Simulation summary

Compound; System; Theory; Remark; Result
Nb2O5 (amorphous); reaction Nb-O + H2 → Nb-H + H-O of one molecule with one Nb-O bond, mean of representative bonds, n = 3; r2SCAN+rVV10; "this method missed its lab check on reaction energies; a learned potential made the glass; the search is unsure in glasses with a metal; reducing the cations instead may be far more favourable; at some sites the attacked bond doesn't fully break"; reaction energy (from the free gas and the empty glass, negative if favourable) 1.09 eV
H transfer from adsorbed COOH to the Si/Ti-terminated C54-TiSi2(131) surface (unit cell with a < b < c) to give CO2* and H*; -; RPBE//rev-vdW-DF2; not checked against measurements; reaction energy (each species adsorbed separately) -0.52 eV
dissociation of adsorbed NHNH into 2 adsorbed NH on Ir(100); -; rev-vdW-DF2; not checked against measurements; reaction energy (each species adsorbed separately) -0.54 eV
amorphous Zn2SiO4; reaction Si-O + NH3 → Si-NH2 + H-O of one molecule with one Si-O bond, at one 1.61 Å bond picked as typical, with the attacked Si bonded to 4 O, and the leaving O to 1 Si and 2 Zn at angles of 108° and 143° to the bond; PBE0-D3(BJ) on r2SCAN+rVV10 geometries; "the same calculation in r2SCAN+rVV10 missed its lab check on reaction energies; a learned potential made the glass; other bonds change too; the search is unsure in glasses with a metal; the attacked bond doesn't fully break"; reaction energy (from the free gas and the empty glass, negative if favourable) 1.41 eV
reaction Al(N(CH3)2)I2* → AlI2* + N(CH3)2* on Al/Cu-terminated η2-CuAl(001) (axes b < c < a); -; optB88-vdW//rev-vdW-DF2; this method puts whole depositions too far uphill; reaction energy (each species adsorbed separately) 0.47 eV
WO3 (amorphous); reaction W-O + NH3 → W-NH2 + H-O of one molecule with one W-O bond, mean of representative bonds, n = 3; r2SCAN on r2SCAN+rVV10 geometries; "the same calculation in r2SCAN+rVV10 missed its lab check on reaction energies; a learned potential made the glass; its cells are open ones, with large voids; the search is unsure in glasses with a metal; at some sites the attacked bond doesn't fully break"; reaction energy (from the free gas and the empty glass, negative if favourable) 0.10 eV
amorphous phosphosilicate with a 1:8 phosphorus-to-silicon atom ratio (represented by Si32P4O74); reaction P-O + H2S → P-SH + H-O of one molecule with one P-O bond, representative scissile bond of 1.58 Å, attacked P center 4-fold coordinated by O, departing O 2-fold by P with a bond angle of 132°; rev-vdW-DF2 on r2SCAN+rVV10 geometries; "the same calculation in r2SCAN+rVV10 missed its lab check on reaction energies; the glass is a bond-switching model"; reaction energy (from the free gas and the empty glass, negative if favourable) 1.26 eV
Si(100)(2×1)-F, one F atop each dimer atom; "etch step (*Ge)(*Si)(*SiF)SiF + F(g) → Si-F-Si, with the radical bridging the two atoms whose bond has parted (F• breaking the Si-Si dimer bond; Ge in place of one of the site's Si neighbours), cell area 1.18 nm²"; RPBE//r2SCAN+rVV10; "not checked against measurements; the product isn't quite the equation's"; reaction energy (from the separated reactants to the product, at the best site found) -3.57 eV
clean Nb(110); reaction TiCl4 → TiCl3* + Cl* (dissociative adsorption), surface supercell of 1.23 nm²; rev-vdW-DF2//r2SCAN+rVV10; "not checked against measurements; a structure isn't fully relaxed; its electronic state is in doubt"; reaction energy (from the separated reactants to the product) -3.73 eV
the reaction Ni(CH3C(O)CHC(CH2)O)(acac)* → Ni(acac)* + CH3C(O)CHC(CH2)O* on Al-terminated Ni2Al3(10-11); acac: acetylacetonate; optB88-vdW//rev-vdW-DF2; this method puts whole depositions too far uphill; reaction energy (each species adsorbed separately) -2.03 eV
otherwise clean GaN(10-10) surface; reaction H* + H* → H2(g) (recombinative desorption) at two bonded surface atoms (Sc-H and N-H), surface supercell of 1.32 nm²; RPBE//r2SCAN+rVV10; not checked against measurements; "reaction energy (to the separated products) 0.52 eV; reaction energy (to the adsorbed products, before desorption) 0.40 eV; desorption energy of the gaseous product 0.12 eV"
the reaction CH3Cl* → CH3* + Cl* on Mo/Si-terminated tetragonal MoSi2(110); -; RPBE//rev-vdW-DF2; not checked against measurements; reaction energy (each species adsorbed separately) -0.99 eV
elementary step CH3OH* → CH3O* + H* on F-covered Ru(0001) with 11.8 preadsorbed F atoms per nm²; A = 1.02 nm²; optB88-vdW//rev-vdW-DF2; not checked against measurements; reaction energy (each species adsorbed separately) 0.98 eV
β-Si3N4(0001) with respective NH2 and NH surface densities of 6.0 and 6.0 nm⁻²; "reaction N-H* + N-AlMe(OiPr)* → (N)2Al(OiPr)* + CH4 (later ligand exchange; following N-H* + AlMe2(OiPr) → N-AlMe(OiPr)* + CH4; the grafted Al is bonded to one N and two NH2 of the surface), simulation cell of area 1.50 nm²"; RPBE//r2SCAN+rVV10; "not checked against measurements; other bonds change too"; "reaction energy (to the separated products) -0.96 eV; reaction energy (to the adsorbed products, before desorption) -0.81 eV; desorption energy of the gaseous product -0.15 eV"
Ta2O5 (amorphous); reaction Ta-O + HCl → Ta-Cl + H-O of one molecule with one Ta-O bond, representative scissile bond of 1.87 Å, attacked Ta center 6-fold coordinated by O, departing O 2-fold by Ta with a bond angle of 135°; r2SCAN on r2SCAN+rVV10 geometries; "the same calculation in r2SCAN+rVV10 missed its lab check on reaction energies; a learned potential made the glass; other bonds change too; the search is unsure in glasses with a metal; the molecule splits at another bond first; the attacked bond doesn't fully break"; reaction energy (from the free gas and the empty glass, negative if favourable) 1.39 eV
the reaction CH3CH2I* → CH3CHI* + H* on Mo(110) precovered with 10.7 O per nm²; 1.12 nm² cell; optB88-vdW//rev-vdW-DF2; "not checked against measurements; the layer rearranges into a higher form than its reference, and a lower one may exist; an adsorbed state may be short-lived; the layer rearranges into a lower form than its reference; the layer has a lower arrangement that the search missed"; reaction energy (each species adsorbed separately) 0.48 eV